Computed values

Within PET-OMat-S+D3(BJ) (machine-learned potential), Cd₆SSe₅ [P3m1, trigonal] (under +3.38% shear between [0001] and [112̄0]) is found to have an energy relative to the unstrained structure of 1.230 meV/atom and a stress in shear of 0.417 GPa.
ordered W₀.₇₅Mo₀.₂₅ [R3̄m, rhombohedral] was studied in MACE-MPA-0 (machine-learned potential), where its heat of formation equals 0.0 eV/atom.
Within MACE-MPA-0+D3(BJ) (machine-learned potential), AlY₂Sc₂N₅ [C2/m, monoclinic] (remark: without LO-TO splitting) is found to have a highest Γ-point phonon frequency of 621 1/cm.
GeSi3O8 [P3] (+2% biaxial strain in the (10-10) plane) was studied in PBE, where its calculated E_g (direct) equals 4.291 eV.
VTiN₂ [Pmm2, orthorhombic] (+1% (010) biaxial strain) was studied in PBEsol, where its average DOS within approximately ±0.2 eV of the Fermi level equals 0.801 states/eV per atom, its average v_F equals 2.095 10⁵ m/s, its energy relative to the unstrained structure equals 3.631 meV/atom and its mean in-plane stress σ_∥ (positive = tensile) equals 7.091 GPa.
Within PBE, Mn₃NiLi₂O₈ [R3̄m, rhombohedral] (ε_biax = +1% in the (0001) plane, all other strains zero) (remark: not the ground state) is found to have a mean nearest-neighbour (NN) spacing of 1.939 Å, a shortest Mn–X distance (X in the first shell) of 1.916 Å and a maximum first-shell bond length around manganese of 1.964 Å.
Within PET-OMAD-S (machine-learned potential), Mg₃Cu₃P₄ [P4̄3m, cubic] (remark: without LO-TO splitting) is found to have a highest Γ-point phonon frequency of 358 1/cm.
Within PBE, In₂Ni₄MnLu [R3̄m, rhombohedral] (ε_biax = +1.6% in the (0001) plane, all other strains zero) is found to have a mean nearest-neighbour (NN) spacing of 2.613 Å, a shortest Ni–X distance (X in the first shell) of 2.540 Å and a maximum first-shell bond length around nickel of 3.108 Å.
Within r2SCAN+D3(BJ), Zn₃CdS₂Se₂ [R3m, rhombohedral] (-1.2% (112̄0) biaxial strain) is found to have a cell volume per atom of 22 Å3/atom.
Within PBEsol, CdGePAs [R3m, rhombohedral] is found to have an average DOS within approximately ±0.2 eV of the Fermi level of 0.198 states/eV per atom.
Within LDA (VWN), Sn₂Hg₂Ca₃Sr [P4̄m2, tetragonal] (remark: doubtful: the gap is so narrow that the bands may be crossed or inverted) is found to have a calculated E_gap of 0.1 eV.
silicon carbide [Imm2, orthorhombic] was studied in LDA, where its ρ_calc equals 3.188 g/cm³, its mean nearest-neighbour (NN) spacing equals 1.796 Å, its lattice constant a equals 2.873 Å, its cell length b equals 3.109 Å, its c equals 14.03 Å and its mean C-site bond distance (CN = 4) equals 1.807 Å. In the lab, SiC (2H wurtzite, P63mc) shows a density of 3.2 g/cm³ (single crystal, X-ray density, X-ray diffraction).
Within PBE, BaSrTiRuO6 [P4mm] (-1.5% biaxial strain in the (110) plane) (remark: doubtful) is found to have a spin polarization near the Fermi level of 9.92 % and a largest local magnetic moment (spin contribution) of 0.255 μB.
Within PET-OMat-S (machine-learned potential), AlGa₂P₃ [I4̄m2, tetragonal] (8 GPa) is found to have a cell volume per atom of 19 Å3/atom.
Within MACE-MPA-0+D3(BJ) (machine-learned potential), beta-InSe [P63/mmc] (+1% biaxial strain in the (0001) plane) is found to have a wavenumber of the lowest-lying optical phonon at the Brillouin zone centre (negative if imaginary) of 16.79 1/cm.
boron nitride [P6₃/mmc, hexagonal] was studied in rVV10, where its lattice constant a equals 2.516 Å, its ρ_calc equals 2.248 g/cm³, its mean nearest-neighbour (NN) spacing equals 1.452 Å, its shortest B–X distance (X in the first shell) equals 1.452 Å and its maximum first-shell bond length around boron equals 1.452 Å. As measured, BN (P63/mmc) has a = 2.504, c = 6.66 Å (h-BN, 298 K, X-ray structural analysis) and a density of 2.27 g/cm³ (hexagonal, theoretical density).
Within PBEsol, InVO4 [I41/a] (on the lattice of LuVO4) is found to have a wavenumber of the lowest-lying optical phonon at the Brillouin zone centre (negative if imaginary) of 121.6 1/cm, an average ε_∞ of 5.987 and an orientationally averaged refractive index in the long-wavelength limit of 2.447.
Within LDA, Ni₂Fe [I4/mmm, tetragonal] is found to have a cell volume per atom of 10 Å3/atom.
MgNaHBr₂ [Pmmm, orthorhombic] was studied in MACE-MPA-0 (machine-learned potential), where its heat of formation equals -1.2 eV/atom.
Al₂ScN₃ [Cm, monoclinic] (in the GaAl₂N₃ lattice) was studied in B3LYP, where its calculated E_g (direct) equals 5.561 eV.
Within PBEsol, GaSc₆N₇ [Immm, orthorhombic] (ε_biax = +1% in the (001) plane, all other strains zero) is found to have an energy relative to the unstrained structure of 3.354 meV/atom and a mean in-plane stress σ_∥ (positive = tensile) of 5.096 GPa.
Ru₂SrBaO₆ [P4/mmm, tetragonal] was studied in r2SCAN (remark: doubtful: it includes the strain energy of another functional's geometry), where its heat of formation equals -2.0 eV/atom.
Within LDA (VWN), B20 NiSi [P213] (+1.5% uniaxial strain along [110]) is found to have an average DOS within approximately ±0.2 eV of the Fermi level of 0.343 states/eV per atom.
Mo₃NbS₈ [Imm2, orthorhombic] (ε_biax = +1% in the (001) plane, all other strains zero) was studied in PBE+D3(BJ), where its calculated E_gap equals 0.0 eV.